Computed values

We ran DFT-PBEsol on NiSb (nickel monoantimonide) (space group P6_3/mmc) (cell parameters taken from NiAs) and found that its resistivity times mean free path, ρλ (mean over directions) is 9.582 10⁻¹⁶ Ω m², its resistivity times mean free path, ρλ (in the basal plane) is 9.213 10⁻¹⁶ Ω m² and its resistivity times mean free path, ρλ (along c) is 10.42 10⁻¹⁶ Ω m².